Q: What does diffusion Monte Carlo on cohesion (with LDA's fixed nodes, against r²SCAN+rVV10) give for BeB7 in #46?
A: The DMC correction to E_coh is -0.34 eV atom⁻¹.

Q: What does HSEsol give for Lu2SeS2 in #71?
A: The calculated E_g^dir is 3.10 eV, the density is 6.49 g cm⁻³ and the E_compound − E_competing phases is 2 meV atom⁻¹.